First-principles data

With HSE06, we obtain for a (010) slab of double perovskite La₂NiPtO₆ (8.5 Å thick film) a largest spin moment on one atom of 1.651 μB.